Crystal, Space group, Functional, Remark, Result
cubic RuSn, Pm-3m, r2SCAN meta-GGA, -, elongation of the Wulff shape 1; flatness of the equilibrium crystal habit 1; Wulff area fraction of the main facet family 98 %; weighted surface energy of the Wulff shape 1.046 J m⁻²; nanoparticle formation energy (size 5 nm) 0.079 eV per atom; sphericity of the equilibrium crystal shape 0.91
tetragonal Ag2Y, I4/mmm, r2SCAN meta-GGA, -, elongation of the Wulff shape 1.15; flatness of the equilibrium crystal habit 1; Wulff area fraction of the main facet family 29 %; weighted surface energy of the Wulff shape 1.17 J m⁻²; nanoparticle formation energy (size 5 nm) -0.116 eV per atom; sphericity of the equilibrium crystal shape 0.94
trigonal KNb6S8, P-3, r2SCAN meta-GGA, -, elongation of the Wulff shape 1.09; flatness of the equilibrium crystal habit 1; Wulff area fraction of the main facet family 32 %; weighted surface energy of the Wulff shape 1.005 J m⁻²; nanoparticle formation energy (size 5 nm) -1.215 eV per atom; sphericity of the equilibrium crystal shape 0.96
orthorhombic Ba2Ga3Ge, Fmmm, r²SCAN+rVV10, -, elongation of the Wulff shape 1.02; flatness of the equilibrium crystal habit 1.013; weighted surface energy of the Wulff shape 0.83 J m⁻²; nanoparticle formation energy (size 5 nm) -0.462 eV per atom; sphericity of the equilibrium crystal shape 0.93
hexagonal Co6MgP4, P-6m2, r2SCAN meta-GGA, -, elongation of the Wulff shape 1; flatness of the equilibrium crystal habit 1.14; weighted surface energy of the Wulff shape 1.733 J m⁻²; nanoparticle formation energy (size 5 nm) -0.384 eV per atom; sphericity of the equilibrium crystal shape 0.94
tetragonal BeNd2Sb4, P-4m2, r²SCAN+rVV10, with most of the surface rearranged, elongation of the Wulff shape 1.21; flatness of the equilibrium crystal habit 1; Wulff area fraction of the main facet family 41 %; weighted surface energy of the Wulff shape 0.89 J m⁻²; nanoparticle formation energy (size 5 nm) -0.661 eV per atom; sphericity of the equilibrium crystal shape 0.95
cubic AlSb8Tl7, F-43m, r²SCAN+rVV10, -, elongation of the Wulff shape 1; flatness of the equilibrium crystal habit 1; weighted surface energy of the Wulff shape 0.367 J m⁻²; nanoparticle formation energy (size 5 nm) 0.202 eV per atom; sphericity of the equilibrium crystal shape 0.92
B2 RhGa, Pm-3m, r2SCAN meta-GGA, -, elongation of the Wulff shape 1; flatness of the equilibrium crystal habit 1; weighted surface energy of the Wulff shape 1.308 J m⁻²; nanoparticle formation energy (size 5 nm) -0.584 eV per atom; sphericity of the equilibrium crystal shape 0.92
La4TaN5, I4, r2SCAN meta-GGA, -, elongation of the Wulff shape 1.09; flatness of the equilibrium crystal habit 1; Wulff area fraction of the main facet family 44.9 %; weighted surface energy of the Wulff shape 0.87 J m⁻²; nanoparticle formation energy (size 5 nm) -1.375 eV per atom; sphericity of the equilibrium crystal shape 0.91
tetragonal Fe4P2Sc, P42/mnm, r2SCAN meta-GGA, -, elongation of the Wulff shape 1; flatness of the equilibrium crystal habit 1.04; weighted surface energy of the Wulff shape 1.67 J m⁻²; nanoparticle formation energy (size 5 nm) -0.440 eV per atom; sphericity of the equilibrium crystal shape 0.93
orthorhombic Nb5O17Sr5, Pnnm, r2SCAN meta-GGA, -, elongation of the Wulff shape 1.18; flatness of the equilibrium crystal habit 2.06; Wulff area fraction of the main facet family 55 %; weighted surface energy of the Wulff shape 0.80 J m⁻²; nanoparticle formation energy (size 5 nm) -3.081 eV per atom
SrMnSb2, P4/nmm, r²SCAN+rVV10, -, elongation of the Wulff shape 1; flatness of the equilibrium crystal habit 1.07; weighted surface energy of the Wulff shape 0.67 J m⁻²; nanoparticle formation energy (size 5 nm) -0.603 eV per atom; {001} Wulff area fraction 0.0 %
triclinic CuO6Y3, P-1, r2SCAN meta-GGA, -, elongation of the Wulff shape 1.1; flatness of the equilibrium crystal habit 1.2; Wulff area fraction of the main facet family 34 %; weighted surface energy of the Wulff shape 1.169 J m⁻²; nanoparticle formation energy (size 5 nm) -2.940 eV per atom; sphericity of the equilibrium crystal shape 0.87
triclinic Hf3O8Ti, P-1, r2SCAN meta-GGA, -, elongation of the Wulff shape 1.04; flatness of the equilibrium crystal habit 1.087; Wulff area fraction of the main facet family 26 %; weighted surface energy of the Wulff shape 1.26 J m⁻²; nanoparticle formation energy (size 5 nm) -3.538 eV per atom; sphericity of the equilibrium crystal shape 0.90
orthorhombic HfPtSi, Pnma, r2SCAN meta-GGA, -, elongation of the Wulff shape 1.06; flatness of the equilibrium crystal habit 1.02; Wulff area fraction of the main facet family 33.8 %; weighted surface energy of the Wulff shape 2.04 J m⁻²; nanoparticle formation energy (size 5 nm) -0.903 eV per atom; sphericity of the equilibrium crystal shape 0.94
monoclinic Co2RuSc8, C2/m, r²SCAN+rVV10, -, elongation of the Wulff shape 1.03; flatness of the equilibrium crystal habit 1.008; Wulff area fraction of the main facet family 18 %; weighted surface energy of the Wulff shape 1.54 J m⁻²; nanoparticle formation energy (size 5 nm) 0.031 eV per atom; sphericity of the equilibrium crystal shape 0.96
Ta7V6, R-3m, r2SCAN meta-GGA, -, elongation of the Wulff shape 1; flatness of the equilibrium crystal habit 1.02; Wulff area fraction of the main facet family 24 %; weighted surface energy of the Wulff shape 2.801 J m⁻²; nanoparticle formation energy (size 5 nm) 0.284 eV per atom; sphericity of the equilibrium crystal shape 0.98
orthorhombic CuSc3, Pnma, r²SCAN+rVV10, -, elongation of the Wulff shape 1.01; flatness of the equilibrium crystal habit 1.02; Wulff area fraction of the main facet family 15 %; weighted surface energy of the Wulff shape 1.669 J m⁻²; nanoparticle formation energy (size 5 nm) 0.136 eV per atom; sphericity of the equilibrium crystal shape 0.97
tetragonal AsCa2O12W2Y, I41/a, r²SCAN+rVV10, -, elongation of the Wulff shape 1; flatness of the equilibrium crystal habit 1.47; Wulff area fraction of the main facet family 36 %; weighted surface energy of the Wulff shape 0.96 J m⁻²; nanoparticle formation energy (size 5 nm) -2.746 eV per atom; sphericity of the equilibrium crystal shape 0.912
monoclinic lanthanum stannate, P21/c, r²SCAN+rVV10, -, elongation of the Wulff shape 1.07; flatness of the equilibrium crystal habit 1.1; weighted surface energy of the Wulff shape 1.021 J m⁻²; nanoparticle formation energy (size 5 nm) -2.560 eV per atom; sphericity of the equilibrium crystal shape 0.94
orthorhombic O11P2W2, Pnma, r2SCAN meta-GGA, -, elongation of the Wulff shape 1.28; flatness of the equilibrium crystal habit 1.138; Wulff area fraction of the main facet family 38 %; weighted surface energy of the Wulff shape 0.83 J m⁻²; nanoparticle formation energy (size 5 nm) -2.215 eV per atom; sphericity of the equilibrium crystal shape 0.84
hexagonal In3Rh2Y3, P-62m, r2SCAN meta-GGA, -, elongation of the Wulff shape 1; flatness of the equilibrium crystal habit 1.04; Wulff area fraction of the main facet family 47 %; weighted surface energy of the Wulff shape 1.123 J m⁻²; nanoparticle formation energy (size 5 nm) -0.566 eV per atom; sphericity of the equilibrium crystal shape 0.96
hexagonal Au3Li2Sm, P63/mmc, r2SCAN meta-GGA, -, elongation of the Wulff shape 1; flatness of the equilibrium crystal habit 1.094; Wulff area fraction of the main facet family 27 %; weighted surface energy of the Wulff shape 0.90 J m⁻²; nanoparticle formation energy (size 5 nm) -0.544 eV per atom; sphericity of the equilibrium crystal shape 0.97
chalcopyrite zinc tin arsenide, -, r²SCAN+rVV10, -, elongation of the Wulff shape 1.08; flatness of the equilibrium crystal habit 1; Wulff area fraction of the main facet family 32 %; weighted surface energy of the Wulff shape 0.837 J m⁻²; nanoparticle formation energy (size 5 nm) -0.087 eV per atom; sphericity of the equilibrium crystal shape 0.97